## Ba2RuO2Se2(0 1 0) surface [C2/m], 10.0 Å slab
DFT (PBEsol) results
maximum local spin moment: 1.209 μB

## BaTiS4 [C2/c], (110) surface, 12.7 Å film
hybrid DFT (HSE06) results
calculated bandgap: 2.30 eV

## MgNi2Ga(1 1 0) surface [P4/mmm], 6.2 Å slab
DFT (PBEsol) results
remark: doubtful
DOS within ~0.2 eV of EF: 0.737 states/eV per atom

## YInSe3 [R3m], sheet, 1 ML
PET-MAD-S 1.6+D3(BJ) (machine-learned potential) results
cleavage energy Ecl: 0.46 J m-2

## MgTaRuCo [F-43m]
DFT (r2SCAN) results
DOS within ~0.4 eV of EF: 0.236 states/eV per atom

## Rb2KNaPb4Sb4 [Cm]
DFT (PBEsol) results
RbKPb2Sb2–RbNaPb2Sb2 mixing energy (P3m1 endmembers as reference): 3.378 meV atom⁻¹

## Y3Pt2AgIn3 [P-62m]
r2SCAN+rVV10+SOC results
ΔEf: -0.94 eV/atom

## ordered Al2Se2.5S0.5 [Cm]
rVV10 results
incompressibility: 38 GPa